GeCl4 adsorbed on bare Ir(111), coverage 0.98 per nm², intact | rev-vdW-DF2 (remark: the same calculation in r2SCAN+rVV10 missed its lab check; partly dissociated, with a bond stretched by over 18%; at best metastable, as a reacted form is lower in r2SCAN+rVV10) | adsorption energy (negative if bound) -2.20 eV